rhombohedral CsNa2CeCl6 [R3, #146] was studied in MACE-MPA-0 (machine-learned potential), where its ΔHf equals -2.14 eV/atom. Within r2SCAN meta-GGA, tetragonal VNi2Si2 [I4/mmm, #139] is found to have a ΔHf of -0.42 eV/atom.